Task: estimate the ωB97M-V/SMD//B3LYP-D4 result for the first intermediate in the aqueous cleavage of the Sn-N bond of Sn(OH)3-NHSn(OH)3 (a cluster model of the oxidised surface of a nitride of Sn) by HF2⁻ (3 further explicit waters, etchant at 1 mol/L, a path on which the metal first binds the new group; at this point: with the bond whole and a new group other than water on the metal).
Answer: Sn-N Wiberg bond order (bond to the leaving group) 0.46, IAO atomic charge at the Sn centre 1.96 e, intrinsic atomic orbital (IAO) charge of the departing nitrogen -0.96 e and Sn–F Wiberg index for the newly created bond 0.44